Calculations on a 2D sheet of Mg2GeBr6 with HSE06@PBE yield a computed direct band gap of 4.298 eV.